First-principles data

Formula; Symmetry; System; Theory; Remark; Result
trigonal W2MoVS8; P3m1, trigonal; antimony replacing sulfur (Sb_S) (site 6 of 8), 3.12% Sb doping; PBE+D3(BJ); -; "lattice constant a 3.155 Å; lattice constant c 24.11 Å; mean distance from the doped site to its 3 nearest neighbours 2.767 Å; change in volume per atom 1.114 %"
wurtzite SiC; -; indium replacing silicon (InSi), site fraction 1/18; GGA-PBE; doubtful: the moment doesn't fit the electron count, so bands are partly filled on this k-mesh; "net spin moment of the cell 0.791 μB; largest spin moment on one atom 0.135 μB"
orthorhombic PdNiGeSi; Pmn2_1, orthorhombic; (100)-oriented surface, 3.4 Å thick; BLYP; doubtful: it includes the strain energy of another functional's geometry; surface energy 0.83 J/m2
orthorhombic ordered Sn0.5Ge0.5N; Ima2, orthorhombic; (010)-oriented surface, 11.7 Å thick; HSE06@PBE; -; calculated smallest direct gap 1.707 eV
InAlS3; Cm; sheet, 1 layer; MACE-MPA-0+D3(BJ) (machine-learned potential); -; cleavage energy 0.32 J/m2
CuPt-ordered Ga0.5Al0.5As; R3m, rhombohedral; (11-20)-oriented surface, 10.2 Å thick; GGA-PBE; -; "mean distance to the nearest neighbour 2.472 Å; distance between the film's outermost nuclei 8.618 Å; shortest distance between two atoms 2.445 Å"
cubic CdO; Fm-3m, cubic; neutral cadmium monovacancy (VCd), 32-atom supercell; GGA-PBE; -; "mean outward shift of the defect site's first shell of neighbours 0.177 Å; largest shift of a host atom 0.177 Å"
tetragonal SrPbTi2O6; P4mm, tetragonal; bismuth replacing titanium (BiTi) (site 2 of 2), 25% Bi doping; GGA-PBE; -; "lattice constant a 3.914 Å; lattice constant c 9.529 Å; mean distance from the doped site to its 5 nearest neighbours 2.193 Å; change in volume per atom 15.59 %"